{"compound": "rhombohedral MgTe", "space_group": "R-3m, no. 166", "system": "-0.5% biaxial strain in the (0001) plane", "method": "rev-vdW-DF2", "remark": "without LO-TO splitting", "maximum zone-center phonon frequency (no LO-TO splitting) [cm^-1]": 254}
{"compound": "monoclinic InPt2Si2", "space_group": "C2/m, no. 12", "method": "HSE06", "calculated bandgap [eV]": 0.00}
{"compound": "Sr2CuZn", "space_group": "Amm2", "system": "on the lattice of Sr2IrZn", "method": "PBEsol", "DOS near EF (about ±0.2 eV) [states/eV per atom]": 0.618, "average Fermi velocity [10⁵ m/s]": 4.346, "unscreened plasma energy averaged over polarisation directions [eV]": 4.098, "(ρλ)_avg over directions [10⁻¹⁶ Ω m²]": 16.30}
{"compound": "TlK4CuO2S", "space_group": "P4/mmm", "method": "PBEsol", "remark": "doubtful", "mean high-frequency relative permittivity": 4.890, "n∞ (orientational average)": 2.211}
{"compound": "hexagonal MgLu2N", "space_group": "P6_3/mmc, no. 194", "system": "on the lattice of MgSc2N", "method": "r2SCAN", "DOS near EF (about ±0.2 eV) [states/eV per atom]": 0.884}
{"compound": "tetragonal HfRhPtAl", "space_group": "I-4m2, no. 119", "method": "HSE06", "DOS near EF (about ±0.2 eV) [states/eV per atom]": 0.113}
{"compound": "monoclinic CsRbNa2Cd2O4", "space_group": "Cm, no. 8", "method": "AM05", "directionally averaged hole effective mass (harmonic mean) [m₀]": 2.722, "mixing energy relative to CsNaCdO2 and RbNaCdO2 in the C2/m structure [meV per atom]": 0.710}
{"compound": "monoclinic Sn5Ge4C3", "space_group": "Cm, no. 8", "method": "r2SCAN+SOC", "calculated bandgap [eV]": 0.00}